| crystal | space group | functional | Ti 3d PDOS at EF (states/eV/Ti atom) | Pd 4d PDOS at EF (states/eV/Pd atom) | Ag 4d PDOS at EF (states/eV/Ag atom) | Al 3p PDOS at EF (states/eV/Al atom) |
|---|---|---|---|---|---|---|
| TiPdAgAl | F-43m | r2SCAN | 1.22 | 0.19 | 0.098 | 0.26 |